Computed values

With r2SCAN-D4//ωB97X-D3(BJ), we obtain for the gas-phase electron-impact dissociative ionization e + GaFCl₂ → GaFCl⁺ + Cl + 2e (remark: not checked against measurements) a minimum energy thermochemically required for the reaction at 0 K of 12.84 eV.
Calculations on ion-pair production in the gas phase (e + AlF₂Br → AlF₂⁺ + Br⁻ + e) with CCSD(T)//ωB97X-D3(BJ) (remark: not checked against measurements) yield a minimum energy thermochemically required for the reaction at 0 K of 9.65 eV.